DFT results

Calculations on LaFe2Si2 (I4/mmm) (on the lattice of LaRu2Si2) with PBE yield a mean nearest-neighbor separation of 2.528 Å and a mean Fe-site bond distance (CN = 4) of 2.341 Å.
Calculations on Sn₂Cu₃Ni₃ (R3̄m, rhombohedral) with PW91 yield an E_form of 0.00 eV atom⁻¹.
Calculations on FeRu3PtNi3 (P-4m2) with PET-OMat-S (machine-learned potential) yield a Voigt–Reuss–Hill shear modulus of 110.8 GPa, a VRH-averaged elastic modulus E of 283.4 GPa, a second-order elastic constant C11 of 312.6 GPa, a second-order elastic constant C12 of 171.7 GPa, a second-order elastic constant C13 of 164.6 GPa and a second-order elastic constant C33 of 300.1 GPa.
With PBEsol, we obtain for cubic TiPbO₃ (Pm3̄m, cubic) a calculated min. direct gap of 1.562 eV.
Calculations on GaPtHf₂ (Pmmm, orthorhombic) with PBEsol yield a calculated density of 14.76 g/cm³, a mean nearest-neighbor separation of 2.872 Å, a lattice parameter along the a axis of 3.039 Å, a cell length b of 3.859 Å, a unit cell dimension c of 5.966 Å and a mean Hf-site bond distance (CN = 12) of 2.919 Å.
Calculations on Fe₉SrSi₅ (P6₃/mmc, hexagonal) with PBE yield a V/N of 13.9 Å³ per atom.
Calculations on HgCd2S2Se (P3m1) with vdW-DF-cx yield a Voigt–Reuss–Hill shear modulus of 12.91 GPa, a VRH-averaged elastic modulus E of 35.91 GPa, a second-order elastic constant C11 of 77.04 GPa, a second-order elastic constant C12 of 45.58 GPa, a second-order elastic constant C13 of 41.23 GPa and a second-order elastic constant C33 of 81.71 GPa.
With optB88-vdW, we obtain for Cr2OSeI2 (Pmm2) a N(E) within ~0.2 eV of E_F of 0.420 states/eV per atom, a spin polarization P close to the Fermi level of 96.57 % and a max. atomic spin moment m_s of 3.327 Bohr magnetons.
With PET-OMat-S (machine-learned potential), we obtain for Cd₂SeTe (R3m, rhombohedral) ((0001)-plane biaxial strain: +3%, cell clamped out of plane) a lowest zone-center optical phonon frequency (negative if imaginary) of 34.43 cm-1.
Calculations on monoclinic WP₂ (under uniaxial strain of +0.8% in the [010] direction) with PBE yield a N(E) within ~0.2 eV of E_F of 0.281 states/eV per atom.
With PBE, we obtain for AlGaIn₃Sb₅ (Cm, monoclinic) (-1.5% (100) biaxial strain) a longest Ga bond length in the first coordination shell of 2.716 Å and an ε_zz (z normal to the (100) plane) of 1.043 %.
With rev-vdW-DF2, we obtain for AlCuSe₂ (Amm2, orthorhombic) (+2% (001) biaxial strain) a N(E) within ~0.2 eV of E_F of 0.223 states/eV per atom, a mean Fermi speed of 7.938 10⁵ m/s, a strain-induced change in total energy of 9.041 meV per atom and an average of the two in-plane principal stresses (tension taken as positive) of 3.389 GPa.
Calculations on MnTiSr₂O₆ (P4/mmm, tetragonal) with PBEsol (remark: not the ground state) yield a V/N of 11.3 Å³ per atom.
With PET-OMat-S (machine-learned potential), we obtain for SrRuO3 (I4/mcm) (+1% uniaxial strain along [110]) a strain-induced change in total energy of 0.827 meV per atom and a stress along the uniaxial loading direction (positive for tension) of 2.049 GPa.
With GW (G0W0@PBE), we obtain for HfSiO₄ (Cmmm, orthorhombic) a calculated band gap E_g of 3.67 eV. In experiments on HfSiO4 (amorphous), the band gap is 6.0 eV.
Calculations on A15 AuZr₃ with PET-OMat-S (machine-learned potential) (remark: without LO-TO splitting) yield a highest-frequency Γ mode without LO–TO splitting of 231 cm-1.